amorphous SiO2 with 4.1 OH per 100 Å² of surface, reaction O-[C3H9Si]* + HfCp(NMe2)3 → O-Hf(C5H5)(NMe2)2* + [C3H9Si]NMe2 (HfCp(NMe2)3 = (cyclopentadienyl)tris(dimethylamido)hafnium) at a full inhibitor layer of (dimethylamino)trimethylsilane (bound by SiMe3(NMe2) + H* → SiC3H9* + C2H7N; 2.8 per nm²), 1.45 nm² cell, gas at 10 Pa; transition-state theory on r²SCAN+rVV10 (remark: not checked against measurements; an unconfirmed saddle; one patch of a glass that a learned potential made; the slab has a lower form; with estimated vibrations); log10 of the prefactor of the reaction from the adsorbed state in s⁻¹ at 250 °C 10.2; log10 of the surface reaction rate constant relative to the adsorbed state, k in s⁻¹, T = 250 °C -16.3